DFT results

| compound | space group | system | functional | result |
|---|---|---|---|---|
| Ca3Sb2 | P-3m1 | Sb-121 Mossbauer data | r²SCAN+rVV10 | Sb IS vs. InSb 1.46 mm/s; Mössbauer quadrupole coupling of antimony -0.56 mm/s; Vzz at the Sb nucleus 1.27 ×10²¹ V/m²; asymmetry parameter of the electric field gradient at Sb 0.00 |
| NaNiAsO4 | R-3 | - | HSE06 | maximum absolute site-projected moment within Ni spheres 1.72 Bohr magnetons |